Computed values

Formula; Space group; Case; Functional; Remark; Result
ZrSiO4; I41/amd; F on O's site next to Y on Zr's site, charge 0, atom: O with 1 Si at 1.61 Å, 1 Zr at 2.20 Å and 1 Y at 2.22 Å, 2.2 Å from the defect; HSE06 ΔSCF on r2SCAN geometries; such values missed their lab check; ΔE_B(O 1s) relative to the perfect crystal -0.35 eV
HfO₂ on Si(110) with an interfacial SiO₂ layer; -; "O atom (bonded to 3 Hf at 2.02 to 2.28 Å; 5.2 Å from the defect's centre; 3.2 Å into the amorphous HfO2 from the SiO2/HfO2 interface nearest the channel's lower face) at interstitial H (charge +1; 5.2 Å into the amorphous HfO2 from the SiO2/HfO2 interface nearest the channel's lower face) in a stack"; HSE06 ΔSCF; "atoms' shifts narrowly missed their lab check; one small model of the interface; includes a wider rearrangement of the stack"; change in the same atom's O 1s binding energy on introducing the defect 1.49 eV
metal-insulator-metal stack (amorphous Al₂O₃, Mo(110) electrodes, O excess of 6.2 atoms/nm²); -; "added O atom (bonded to 1 Al at 1.86 Å and 3 Mo at 2.08 to 2.19 Å; 1.1 Å outside the electrode's outer plane) at interstitial O (1.1 Å outside the electrode's outer plane) in a stack"; PBEsol ΔSCF on r2SCAN geometries; "atoms' shifts narrowly missed their lab check; one small model of the interface; the stack has a lower, rebuilt form; the shift's zero is unsure by a few tenths of an eV"; "ΔE_B(O 1s) relative to the mean E_B 3 to 5.5 Å from the metal in amorphous Al₂O₃ without the defect -1.00 eV; initial-state component of the O 1s CLS vs. the mean line in defect-free a-Al₂O₃ at 3–5.5 Å from the metal 0.57 eV; final-state component of the O 1s CLS vs. the mean line in defect-free a-Al₂O₃ at 3–5.5 Å from the metal -1.57 eV"
Al₂O₃ on InGaZn₄O₇ (both amorphous); -; "O atom (bonded to 3 Zn at 1.90 to 2.04 Å and 1 Sn at 2.09 Å; bonded to the added Sn; 6.2 Å into the amorphous InGaZn4O7 from the other interface) at Sn on Zn's site with added H (charge +3; 6.2 Å into the amorphous InGaZn4O7 from the interface) in a stack"; r2SCAN ΔSCF on HSE06 geometries; "atoms' shifts narrowly missed their lab check; one small model of the interface; includes a wider rearrangement of the stack"; ΔE_B(O 1s) referenced to the average line position inside the a-InGaZn₄O₇ layer without the defect 1.40 eV
(2×2)-O/Ru(0001) (0.25 ML, hcp hollow); -; "O atom (bonded to C and Hf; one of 2 alike) of intact adsorbed Hf(OtBu)4, adsorbed at a surface density of 0.57 × 10¹⁴ per cm²"; PBEsol ΔSCF on r2SCAN+rVV10 geometries; "not checked against measurements; a bond of the surface opens"; core-level O 1s binding-energy shift (relative to O bonded to C and Hf in gaseous Hf(OtBu)4, after adding the adsorbate-free surface's work function) -0.46 eV
amorphous In-Ga-Zn oxide (In:Ga:Zn = 3:2:1); -; "O atom (neighbours In at 2.09 Å (which has 5 O), In at 2.10 Å (5 O), In at 2.14 Å (6 O); 2.57 Å from the defect) at interstitial H (charge -1; as H on metal; nearest metals In at 1.8 Å, In at 2.2 Å, Ga at 3.0 Å, Zn at 3.6 Å and In at 3.7 Å)"; LAK ΔSCF on r2SCAN geometries; "not checked against measurements; a learned potential made the glass; usually not the lowest form at this charge; includes a lasting rearrangement of the glass; without the cell's charged background, about 0.2 eV higher per unit of positive charge"; O 1s XPS binding energy shift vs. the mean over O atoms in the defect-free film -0.79 eV
amorphous Ga₂O₃ (a-Ga₂O₃); -; "O atom (of a hydroxyl; neighbours Ga at 1.86 Å (which has 4 O), Ga at 1.97 Å (5 O); H at 0.968 Å; 0.97 Å from the defect) at interstitial H (charge -1; as a hydroxyl; nearest metals Ga at 2.4 Å, Ga at 2.4 Å, Ga at 2.9 Å, Ga at 3.3 Å and Ga at 3.4 Å)"; HSE06 ΔSCF on r2SCAN geometries; "a learned potential made the glass; metals trap two of the electrons; includes a lasting rearrangement of the glass; without the cell's charged background, about 0.2 eV higher per unit of positive charge"; O 1s XPS binding energy shift vs. the mean over O atoms in the defect-free film 1.82 eV
amorphous In2O3; -; "O atom (neighbours In at 2.11 Å (which has 6 O), In at 2.13 Å (6 O), In at 2.20 Å (5 O), In at 2.35 Å (6 O); 2.3 Å from the defect) at an O vacancy (charge +2; the missing O was bonded to 4 In; nearest metals In at 2.1 Å, In at 2.3 Å, In at 2.6 Å, In at 2.7 Å and In at 3.3 Å)"; r2SCAN ΔSCF; "not checked against measurements; a learned potential made the glass; without the cell's charged background, about 0.2 eV higher per unit of positive charge"; O 1s XPS binding energy shift vs. the mean over O atoms in the defect-free film 0.34 eV
SiO₂ on InGaZnO₄ (both amorphous); -; "O atom (bonded to 1 H at 0.96 Å, 2 Zn at 2.07 to 2.16 Å and 1 In at 2.32 Å; bonded to the added H; 2.7 Å into the amorphous InGaZnO4 from the interface) at an O vacancy with added H (charge +3; 3.0 Å into the amorphous InGaZnO4 from the interface) in a stack"; HSE06 ΔSCF; "atoms' shifts narrowly missed their lab check; one small model of the interface; includes a wider rearrangement of the stack; an unsure alignment; atoms move off their sites; the passivant doesn't stay bonded at the defect"; ΔE_B(O 1s) referenced to the average line position inside the a-InGaZnO₄ layer without the defect 2.05 eV
amorphous In-Ga-Zn oxide (In:Ga:Zn = 10:1:1); -; "O atom (neighbours In at 2.07 Å (which has 5 O), In at 2.08 Å (5 O), In at 2.17 Å (6 O); 2.62 Å from the defect) at an O vacancy (charge 0; the missing O was bonded to 3 In and 1 Zn; nearest metals In at 2.1 Å, In at 2.1 Å, Zn at 2.6 Å, In at 2.9 Å and Zn at 3.7 Å)"; r2SCAN ΔSCF; "not checked against measurements; a learned potential made the glass"; O 1s XPS binding energy shift vs. the mean over O atoms in the defect-free film -0.12 eV
amorphous In-Ga-Zn oxide (In:Ga:Zn = 2:1:1); -; "O atom (of a hydroxyl; neighbours Ga at 1.91 Å (which has 5 O), Zn at 2.15 Å (4 O); H at 0.977 Å; 0.98 Å from the defect) at interstitial H (charge -1; as a hydroxyl; nearest metals Ga at 2.4 Å, In at 2.5 Å, Ga at 2.7 Å, Zn at 2.7 Å and In at 2.7 Å)"; HSE06 ΔSCF on r2SCAN geometries; "a learned potential made the glass; metals trap two of the electrons, and in HSE06 such forms are almost never as stable as charge +1; includes a lasting rearrangement of the glass; without the cell's charged background, about 0.2 eV higher per unit of positive charge"; O 1s XPS binding energy shift vs. the mean over O atoms in the defect-free film 0.57 eV
HfO₂ on InGaZnO₄ (both amorphous); -; "O atom (bonded to 2 Zn at 1.87 to 1.92 Å and 1 In at 2.03 Å; 2.5 Å from the defect's centre; 0.4 Å into the amorphous InGaZnO4 from the interface) at an O vacancy (charge +2; 2.4 Å into the amorphous InGaZnO4 from the interface) in a stack"; r2SCAN ΔSCF on HSE06 geometries; "atoms' shifts narrowly missed their lab check; one small model of the interface; includes a wider rearrangement of the stack; atoms move off their sites"; ΔE_B(O 1s) referenced to the average line position inside the a-InGaZnO₄ layer without the defect -0.13 eV
amorphous phase of In-Ga-Zn-O with 2:3:1 cation stoichiometry; -; "O atom (neighbours Ga at 1.86 Å (which has 5 O), Zn at 2.03 Å (5 O), In at 2.10 Å (6 O); 2.85 Å from the defect) at interstitial H (charge -1; as H on metal; nearest metals Zn at 1.7 Å, Zn at 2.0 Å, In at 2.4 Å, In at 2.8 Å and Ga at 3.6 Å)"; HSE06 ΔSCF on r2SCAN geometries; "not checked against measurements; a learned potential made the glass; usually not the lowest form at this charge; includes a lasting rearrangement of the glass; without the cell's charged background, about 0.2 eV higher per unit of positive charge"; O 1s XPS binding energy shift vs. the mean over O atoms in the defect-free film -1.15 eV
SiO₂ on (1-100) 4H-SiC; -; "O atom (bonded to 3 Si at 1.83 to 1.85 Å; 4.0 Å from the defect's centre; 1.3 Å into the 4H-SiC from the interface) at interstitial C (charge +2; 1.6 Å into the amorphous SiO2 from the interface) in a stack"; PBEsol ΔSCF on HSE06 geometries; "atoms' shifts narrowly missed their lab check; one small model of the interface; includes a wider rearrangement of the stack; atoms move off their sites"; "change in the same atom's O 1s binding energy on introducing the defect 2.26 eV; O 1s ΔBE, initial-state part (with defect minus without, same atom) 2.58 eV; final-state contribution to the O 1s core-level shift relative to the same atom without the defect -0.32 eV"
SiO₂ on polar GaN surfaces; -; "O atom (bonded to 1 Si at 1.58 Å and 1 Ga at 1.81 Å with an angle of 133°; 2.9 Å from the defect's centre; 3.2 Å into the amorphous SiO2 from the interface at the N face (000-1) of GaN) at interstitial H (charge -1; 4.0 Å into the amorphous SiO2 from the interface at the N face (000-1) of GaN) in a stack"; HSE06 ΔSCF; "atoms' shifts narrowly missed their lab check; one small model of the interface; atoms move off their sites; not converged with the cell's size"; change in the same atom's O 1s binding energy on introducing the defect -0.59 eV
a-In-Ga-O (cation ratio In:Ga = 1:1); -; "O atom (neighbours Ga at 1.88 Å (which has 5 O), Ga at 1.92 Å (3 O), In at 2.08 Å (5 O); 3.23 Å from the defect) at an O vacancy with one H 3.2 Å away (charge -1; as H on metal; the missing O was bonded to 1 In and 2 Ga; the metals nearest to the vacant site are In at 1.7 Å, Ga at 1.7 Å, Ga at 2.2 Å, Ga at 2.6 Å and Ga at 3.5 Å)"; r2SCAN ΔSCF; "not checked against measurements; a learned potential made the glass; metals trap two of the electrons, and in HSE06 such forms are almost never as stable as charge +1; includes a lasting rearrangement of the glass; without the cell's charged background, about 0.2 eV higher per unit of positive charge"; O 1s XPS binding energy shift vs. the mean over O atoms in the defect-free film -0.50 eV
amorphous In-Zn oxide (In:Zn = 2:1); -; O atom (of those within 4 Å) whose 1s level changes most at an O vacancy (charge 0); HSE06 ΔSCF on r2SCAN geometries; "not checked against measurements; a learned potential made the glass; some sites may ionize in a larger cell; some sites aren't minima in HSE06; some sites include a lasting rearrangement of the glass"; "average O 1s binding energy shift of 23 sites with respect to the O average in the defect-free film -0.12 eV; O 1s core-level shift (CLS) from the mean O 1s BE of the defect-free film, minimum across 23 sites -1.03 eV; XPS binding-energy shift of O 1s from the oxygen average in the defect-free film (highest value among 23 sites) 0.41 eV; 1-sigma scatter of the oxygen 1s core-electron binding energy shift (ΔCEBE) across 23 sites 0.32 eV; average O 1s binding energy shift of the 7 O atoms coordinated by 3 In, with respect to the O average in the defect-free film -0.27 eV; average O 1s BE shift for the 6 sites with 3 In and 1 Zn nearest neighbors (vs. the O mean in the defect-free film) 0.12 eV"
periclase (magnesia); -; Ga_Mg-B_Mg associate, charge 0, atom: O with 1 B at 1.38 Å and 3 Mg at 2.02 to 2.25 Å, 1.4 Å from the defect; r2SCAN ΔSCF; such values missed their lab check; "ΔE_B(O 1s) relative to the perfect crystal 1.01 eV; initial-state contribution to the O 1s core-level shift relative to the perfect crystal 1.17 eV; core-hole screening component of the oxygen 1s XPS chemical shift vs. the defect-free crystal -0.16 eV"
a-Ga-Zn-O (cation ratio Ga:Zn = 2:1); -; "O atom (of a hydroxyl; neighbours Ga at 1.88 Å (which has 4 O), Ga at 1.89 Å (4 O); H at 0.998 Å; 1.0 Å from the defect) at an O vacancy holding two H (charge +2; as one H on metal and a hydroxyl; the missing O was bonded to 2 Ga and 2 Zn; nearest metals Ga at 1.9 Å, Zn at 1.9 Å, Ga at 2.4 Å, Zn at 2.5 Å and Zn at 3.3 Å)"; LAK ΔSCF on r2SCAN geometries; "a learned potential made the glass; without the cell's charged background, about 0.2 eV higher per unit of positive charge"; O 1s XPS binding energy shift vs. the mean over O atoms in the defect-free film 1.91 eV
amorphous In-Ga oxide (In:Ga = 1:5); -; "O atom (neighbours Ga at 1.85 Å (which has 4 O), Ga at 1.91 Å (5 O), Ga at 2.10 Å (5 O); 2.45 Å from the defect) at interstitial H (charge -1; as H on metal; nearest metals Ga at 1.5 Å, Ga at 2.6 Å, Ga at 2.7 Å, In at 2.8 Å and Ga at 3.1 Å)"; LAK ΔSCF on r2SCAN geometries; "not checked against measurements; a learned potential made the glass; usually not the lowest form at this charge; includes a lasting rearrangement of the glass; without the cell's charged background, about 0.2 eV higher per unit of positive charge"; O 1s XPS binding energy shift vs. the mean over O atoms in the defect-free film -0.66 eV
amorphous Si₃N₄ (NH₂: 4.3 nm⁻², NH: 4.3 nm⁻²); -; "O atom (in a molecule with no bond to the surface; bonded to H and C; donating an H bond to O) of intact adsorbed hexafluoroacetylacetone (enol), adsorbed at a surface density of 0.86 × 10¹⁴ per cm²"; HSE06 ΔSCF on r2SCAN+rVV10 geometries; "not checked against measurements; one small patch, and a learned potential made the glass; the surface is metastable, as it has a lower form; at best metastable, as a reacted form is lower; less sure, as electrons probably drifted into a level that the hole pulls down; a charge-transfer final state, so the main line may lie higher"; O 1s binding energy shift referenced to the O bonded to H and C in gas-phase Hhfac -2.00 eV
amorphous phase of In-Ga-Zn-O with 3:1:1 cation stoichiometry; -; "O atom (neighbours Zn at 2.09 Å (which has 4 O), In at 2.19 Å (5 O), In at 2.25 Å (5 O), In at 2.31 Å (4 O); 2.42 Å from the defect) at an O vacancy holding one H (charge -1; as H on metal; the missing O was bonded to 2 In and 2 Zn; nearest metals Zn at 1.8 Å, Zn at 1.9 Å, In at 2.1 Å, In at 2.6 Å and Zn at 3.7 Å)"; HSE06 ΔSCF on r2SCAN geometries; "not checked against measurements; a learned potential made the glass; it may ionize in a larger cell; metals trap two of the electrons, and in HSE06 such forms are almost never as stable as charge +1; without the cell's charged background, about 0.2 eV higher per unit of positive charge"; O 1s XPS binding energy shift vs. the mean over O atoms in the defect-free film -0.46 eV
fluorinated m-HfO₂(001) with 7.6 bridging F/nm²; -; O atom (bonded to C, and to Hf of the surface) of intact adsorbed CO2, adsorbed at a surface density of 0.95 × 10¹⁴ per cm²; HSE06 ΔSCF on r2SCAN+rVV10 geometries; "not checked against measurements; one of several forms of this termination; the surface is metastable, as it has a lower form"; O 1s XPS chemical shift referenced to the O atom bonded to C in the free CO₂ molecule -0.29 eV
a-In-Zn-O (cation ratio In:Zn = 1:3); -; hydroxyl's O at interstitial H (charge +1); HSE06 ΔSCF on r2SCAN geometries; "a learned potential made the glass; without the cell's charged background, about 0.2 eV higher per unit of positive charge; some sites include a lasting rearrangement of the glass"; "average O 1s binding energy shift of 31 sites with respect to the O average in the defect-free film 1.49 eV; O 1s core-level shift (CLS) from the mean O 1s BE of the defect-free film, minimum across 31 sites 0.78 eV; XPS binding-energy shift of O 1s from the oxygen average in the defect-free film (highest value among 31 sites) 2.64 eV; average O 1s BE shift for the 6 sites with 2 In and 1 Zn nearest neighbors (vs. the O mean in the defect-free film) 1.44 eV; average O 1s BE shift for the 4 sites with 1 In and 1 Zn nearest neighbors (vs. the O mean in the defect-free film) 0.90 eV; average O 1s BE shift for the 8 sites with 1 In and 2 Zn nearest neighbors (vs. the O mean in the defect-free film) 1.76 eV"